| Crystal | Symmetry | System | Theory | E_vac − E_VBM [eV] |
|---|---|---|---|---|
| triclinic In2SiS2Se | P-1 | two-dimensional structure, 2-layer slab | r²SCAN-L | 4.69 |
| MgTl2Cl4 | C2/m | (010) surface, 9.5 Å film | vdW-DF-C09 | 6.38 |